| Crystal | Symmetry | System | Functional | Remark | Result |
|---|---|---|---|---|---|
| CrB-type scandium monosilicide | - | - | DFT-HSE06 | - | density of states within about 0.4 eV of the Fermi level 0.394 states/eV per atom |
| CuSiS₃ | Pmma | - | r²SCAN+D3(BJ) | - | density of states within about 0.4 eV of the Fermi level 0.347 states/eV per atom; shear modulus (Hill average) 16.29 GPa; Young's modulus (Hill average) 42.14 GPa; highest zone-centre vibration of the computed cell 550.1 cm⁻¹; Poisson's ratio (Hill average) 0.293 |
| InPdTi₄C₂ | P-6m2 | - | DFT-r2SCAN | - | resistivity from phonons at 300 K (in the basal plane) 46.44 μΩ cm; resistivity from phonons at 300 K (along c) 157.5 μΩ cm; electron-phonon coupling constant λ 0.925; electrons' mean free path at 300 K 3.459 nm |
| tetragonal SrTiO3 | I4/mcm | +2.4% shear strain between [110] and [001] | DFT-r2SCAN | - | energy relative to the unstrained cell 2.340 meV/atom; shear stress 2.730 GPa |
| ordered CdGe₀.₅Si₀.₅As₂ | I-4 | P = 1.5 GPa | SG4 | without LO-TO splitting | highest zone-center phonon frequency 388 cm⁻¹ |
| CuAu-type copper indium sulfide | - | +1% isotropic strain within the (001) plane | BEEF-vdW | - | lowest optical phonon at the zone centre (negative if imaginary) 65.76 cm⁻¹ |
| AlGa₅N₆ | Cmmm | -2% isotropic strain within the (001) plane | DFT-r2SCAN | without LO-TO splitting | highest zone-center phonon frequency 696 cm⁻¹ |
| germanium-I | - | P = 1 GPa | MS1 | - | calculated smallest direct gap 0.433 eV |